Ga2SiTe (I-42d, No. 122), point defect Ge_Si, 1 in 8 by DFT (r2SCAN) => a-axis lattice constant 5.921 Å, lattice parameter c 11.82 Å, average nearest-neighbor distance at the 4-coordinate dopant site 2.431 Å, ΔV_atom/V_atom 0.339 %
Ti3Mn2 (P4/mmm, No. 123), point defect Re_Mn (site 1 of 2), 1 in 16 by DFT (PBEsol) => a-axis lattice constant 2.967 Å, lattice parameter c 15.44 Å, average nearest-neighbor distance at the 8-coordinate dopant site 2.599 Å, ΔV_atom/V_atom 0.591 %
Ga4AlP3Sb2 (Cm, No. 8) by hybrid DFT (HSE06) => a-axis lattice constant 13.45 Å, b-axis lattice constant 4.054 Å, lattice parameter c 9.907 Å, theoretical density 4.540 g cm⁻³, average nearest-neighbour interatomic distance 2.421 Å, conventional unit-cell parameter β 119.6 degrees
Ni2B (I4/mcm) by DFT (r2SCAN) => a-axis lattice constant 4.927 Å, lattice parameter c 4.214 Å [observed: a = 4.989, c = 4.246 Å (CuAl2 type, X-ray powder diffraction)]